Compound & Symmetry & Case & Theory & Remark & Result \\
\hline
Sn4AgPd2 (10-11) & R-3m & film thickness 11.2 Å & DFT-PBEsol & - & surface energy 0.8 J/m² \\
Mg2GeO4 & Fddd & (001) surface, 8.1 Å film & r²SCAN+D3(BJ)-ATM & - & surface energy 1.3 J/m² \\
Pd4Cu3Ga2 & P-3m1 & - & DFT-HSE06 & - & density of states within about 0.2 eV of the Fermi level 0.164 states/eV per atom \\
NaTi2O4 & Fd-3m & neutral N interstitial, 28-atom cell & DFT-PBEsol & - & density of states within about 0.4 eV of the Fermi level 0.320 states/eV per atom \\
Pd9Mn2Y & P4/mmm & - & PBEsol+DMFT & not the ground state & largest lasting moment of a d shell in the paramagnet 4.120 μB; largest instantaneous moment of a d shell 4.198 μB \\
B2 AlIr & Pm-3m & substitutional platinum impurity at the iridium site, 1-in-16 replacement & DFT-r2SCAN & - & substitution energy 0.6 eV \\
AuNb3 & Pm-3n & - & PBEsol+DMFT & - & largest lasting moment of a d shell in the paramagnet 0.208 μB; largest instantaneous moment of a d shell 1.757 μB \\
Pt2Ca2Ge & Fdd2 & neutral missing platinum atom, periodic cell with 30 atoms & HSE12 & - & density of states within about 0.4 eV of the Fermi level 0.272 states/eV per atom \\